Computed values

Calculations on the band of the O-H stretch of weakly hydrogen-bonded OH bonded to Si (the higher in wavenumber of 2 such; 2 modes per cell) at the reacting site before the step O-H* + Hf(MeCp)2Me(OMe) → O-Hf(MeCp)2Me* + MeOH on α-cristobalite SiO2(101) with 4.9 single silanols per nm² (1.6 nm² cell) with rev-vdW-DF2 yield a mean length of the stretching bonds of 0.976 Å.
With r²SCAN+rVV10, we obtain for the band of the symmetric C-H stretch of CH3 bonded to Si (one mode per cell) at the reacting site after the step SiH3CH3(g) → SiH3* + CH3* (at two bonded surface atoms (bare Si and bare Si)) on otherwise H-covered Si(110) (1.3 nm² cell) (remark: the product may have lower forms) a mean length of the stretching bonds of 1.093 Å and a Cartesian force constant between the bond's two atoms (along the bond) of 30.3 eV/Å².
With r²SCAN+rVV10, we obtain for the band of the symmetric Rh-C stretch of CH bonded to two C and Rh (mixed with the skeletal bend at CH bonded to two C and Rh; 2 modes per cell) at the reacting site after the step RuCp2 → Ru(C5H5)* + C5H5* on clean Rh(111) (A_cell = 1.0 nm²) (remark: the product may have lower forms) a mean length of the stretching bonds of 2.176 Å, a Cartesian force constant between the bond's two atoms (along the bond) of 3.8 eV/Å² and a share of the named motion in the band of 56 %.
With DFT (PBEsol), we obtain for the band of the Si-N stretch of NH bonded to Hf and Si (one mode per cell) at the reacting site after the step N-H* + Hf(MeCp)2Me(OMe) → N-Hf(MeCp)2(OMe)* + CH4 on β-Si3N4(0001) with 6.0 NH2 and 6.0 NH per nm² (1.5 nm² cell) (remark: the product may have lower forms) a mean length of the stretching bonds of 1.731 Å.
Calculations on the band of the O-H stretch of hydrogen-bonded OH bonded to two Al (one mode per cell) at the reacting site before the step Ru(chd)(CO)3 → Ru(chd)(CO)2* + CO (chd = 1,3-cyclohexadiene) on hydroxylated α-Al2O3(0001) with a bridging OH density of 15.3 nm⁻² (A_cell = 1.4 nm²) with DFT (PBEsol) yield a mean length of the stretching bonds of 0.989 Å.
Calculations on the band of the symmetric C-H stretch of CH3 bonded to In (2 modes per cell) at the reacting site after the step InMe3 → InMe2* + Me* on bare Ru(0001) (1.0 nm² cell) with r²SCAN+rVV10 (remark: the product may have lower forms) yield a mean length of the stretching bonds of 1.092 Å and a Cartesian force constant between the bond's two atoms (along the bond) of 30.8 eV/Å².
Calculations on the band of the antisymmetric Mo-O stretch of O bonded to Hf and Mo (one mode per cell) at the reacting site after the step O-H* + MoO2Cl2 → O-MoO2Cl* + HCl on amorphous HfO2 with 6.7 OH/nm² (A_cell = 1.2 nm²) with rev-vdW-DF2 (remark: one small patch, and a learned potential made the glass; the product may have lower forms) yield a mean length of the stretching bonds of 1.798 Å.
Calculations on the band of the antisymmetric Si-H stretch of SiH2 bonded to two O (one mode per cell) at the reacting site after the step O-SiH3* + H2O → O-SiH2(OH)* + H2 (earlier: SiH3(NiPr2) binds at O-H and loses NiPr2 as HNiPr2) on amorphous InGaZnO4 with 6.9 OH/nm² (A_cell = 1.2 nm²) with DFT (PBEsol) (remark: one small patch, and a learned potential made the glass; the product may have lower forms) yield a mean length of the stretching bonds of 1.515 Å.
With r²SCAN+rVV10, we obtain for the band of the Ge-S stretch of SH bonded to Ge and Hf (one mode per cell) at the reacting site after the step S-H* + HfCl4 → S-HfCl3* + HCl on germanium (100)-(2×1) surface with one SH group and one hydrogen atom per dimer and the groups lined up on one side of the row (A_cell = 1.3 nm²) (remark: the product may have lower forms) a mean length of the stretching bonds of 2.333 Å and a Cartesian force constant between the bond's two atoms (along the bond) of 6.7 eV/Å².